Calculated properties

Formula  Case  Method  Remark  Formation energy ΔE_f with respect to gaseous SiH4 and H2 [eV]  Change in adsorbate binding energy from the clean surface (positive = weakened, negative = strengthened) [eV]
SiH3/Mo3Si(110) (Si-terminated, Si precoverage 8.9 nm⁻²)  1.35 nm² cell  rev-vdW-DF2  this method missed its lab check on clean surfaces  -0.74  0.44